First-principles data

HSE06+D3 predicts that Sn3S2Se4 in P-3m1 ((0001)-plane biaxial strain: +3%) has a calculated band gap of 1.55 eV. r2SCAN gives Ba2SF2 in P-3m1 a calculated band gap of 3.72 eV. GW (G0W0 from r2SCAN) gives InGaS2Se in Cmc21 (uniaxial strain ∥ [010]: -1.5%) a calculated band gap of 2.52 eV. LDA gives TiVPd8 in P4/m a calculated band gap of 0.00 eV. HSE06 predicts that ZnInGaSe2STe in P1 has a calculated band gap of 2.07 eV. HSE12 gives Mn2PtGe in P4/mmm (uniaxial strain ∥ [100]: -1.2%) a calculated band gap of 0.00 eV. RS-DDH predicts that InAl3P2Sb2 in Cm ((001)-plane biaxial strain: +1%) has a calculated band gap of 1.55 eV. HISS gives MgRuGa in Pmmm (+2.4% biaxial strain in the (100) plane) a calculated band gap of 0.00 eV. Experimentally, WO3 (P21/c) has a band gap of 2.8 eV (n-type). r2SCAN-L gives gamma-tungsten(VI) oxide (external pressure of 5 GPa) a calculated band gap of 2.24 eV. PBEsol predicts that BaSrF4 in P4/mmm (superlattice with 1/1 periodicity) (remark: doubtful: two programs disagree under PBEsol) has a calculated band gap of 6.54 eV. HSE06 predicts that Zn2ScSn in P4/mmm has a calculated band gap of 0.00 eV. HSE06 predicts that Ca3STe2 in I4/mmm has a calculated band gap of 2.43 eV. HSE06 gives SrCaY2Au4Zn4 in C2/m ((001)-plane biaxial strain: -1.2%) a calculated band gap of 0.00 eV. DD-RSH-CAM gives LiYSeTe in R3m a calculated band gap of 1.95 eV. r2SCAN gives Hf3TiN3 in R3m a calculated band gap of 0.00 eV. LDA gives Sc2PbGe in Pm a calculated band gap of 0.00 eV.